Q: What does r²SCAN give for RhLaCa2O6 (P2_1/c)?
A: The intraband plasma frequency is 0.52 eV, the square root of the mean-square Fermi velocity is 1.00 ×10⁵ m/s, the bulk resistivity × electron mean free path is 210 ×10⁻¹⁶ Ω m², the ħω_p,min is 0.42 eV, the Drude plasma energy (maximum over directions) is 0.57 eV and the ρλ product along the best axis is 179 ×10⁻¹⁶ Ω m².